Computed values

| formula | symmetry | case | method | result |
|---|---|---|---|---|
| hexagonal HfMoN2 | P-6m2 | - | GGA-PBEsol | average DOS within approximately ±0.2 eV of the Fermi level 0.433 states/eV per atom; mean Fermi speed 4.731 10⁵ m/s |
| orthorhombic Si4TaTi3 | Pmmm | biaxially strained by +4.5% in the (001) plane | r²SCAN | unit-cell parameter a 3.741 angstrom; unit-cell parameter b 4.573 angstrom; lattice parameter c 7.224 angstrom; D_calc 5.870 g/cc; avg. NN distance r_NN 2.594 angstrom; minimum first-shell coordination distance d_min of Ta 2.622 angstrom |
| In2TeSe | - | sheet, -1% uniaxial strain in its plane, at right angles to a shortest lattice vector | HSE | calculated bandgap energy 1.87 eV |
| ZnSc2O4 | Fd-3m | - | GGA-PBEsol | wavenumber of the lowest-lying optical phonon at the Brillouin zone centre (negative if imaginary) 109.1 cm⁻¹ |